Calculated properties

Formula, Space group, Case, Theory, Remark, Result
CoAg5, Cmmm, -, HSE06, not the ground state, computed energy gap 0.0 eV
TaCoSn, P-62m, -, PET-OMat-S (machine-learned potential), -, C44 91.82 GPa; νH 0.409
Li2TiF6, P42/mnm, +1.6% biaxial strain in the (100) plane, HSE06, -, computed lowest direct band-gap energy E_dir 6.689 eV
Ta2W6NbCo, Amm2, -, r²SCAN, -, formation energy 0.0 eV atom⁻¹
Li2TlAsS4, I-42m, "+1.5% biaxial strain in the (100) plane, other dimensions held", SCAN, -, computed energy gap 1.8 eV
CdPbMg2O4, Pmm2, -, LDA, -, computed lowest direct band-gap energy E_dir 1.524 eV
LaPtGe2, Cmcm, +2.4% uniaxial strain parallel to [010], PBEsol, -, density of electronic states g(E) within roughly 0.2 eV on either side of the Fermi level 0.357 states/eV per atom; strain energy 3.962 meV atom⁻¹; uniaxial stress σ (positive in tension) 2.532 GPa
FeCoF6, R-3, -, PBEsol, -, transverse wave speed cT in a polycrystalline solid 2.772 km/s; Debye temperature ΘD from the average sound velocity 386.1 K
IrNi5, P-62m, +1.5% biaxial strain parallel to (0001), HSE06, -, density of electronic states g(E) within roughly 0.2 eV on either side of the Fermi level 0.362 states/eV per atom; spin polarisation in the vicinity of the Fermi level -44.68 %; maximum local spin moment 1.002 μ_B
Gd2Mn2O7, C2/m, -1.2% uniaxial strain parallel to [100], HSE06, -, maximum local spin moment 6.865 μ_B
BaTi2SnO6, P4/mmm, -, r²SCAN, -, lattice constant a 3.962 angstrom; cell parameter along the c axis 7.907 angstrom; ρ 5.989 g/cm³; mean nearest-neighbor separation 2.133 angstrom
Fe9Al8In4, P1, +1.5% biaxial strain parallel to (100), PBEsol, -, longest In bond length in the first coordination shell 3.311 angstrom; strain along the (100) plane normal -1.036 %
Rn, Fm-3m, started as R-3m, DD-r2SCANH, -, computed energy gap 8.3 eV
Pb4N2Se, Cmcm, -, PET-OMat-S (machine-learned potential), -, B0 48 GPa
ZnIn2, Fm-3m, -, LDA+SOC, -, density of electronic states g(E) within roughly 0.2 eV on either side of the Fermi level 0.368 states/eV per atom
KSiO2H, Cmcm, cell parameters taken from KCO2H, HSE06, -, computed energy gap 3.5 eV